When RbCuPdSe<sub>5</sub> (space group P2<sub>1</sub>/m, monoclinic) is calculated with r2SCAN+rVV10, the volume is 25.0 Å³/atom.